Calculated properties

With GGA-PBEsol, we obtain for HfNb₃O₈ in Immm (biaxially strained by -2.4% in the (001) plane) a DOS near EF (about ±0.4 eV) of 0.464 states/eV per atom, an energy relative to the unstrained structure of 25.23 meV per atom and an average in-plane normal stress (+ tensile, − compressive) of -14.99 GPa.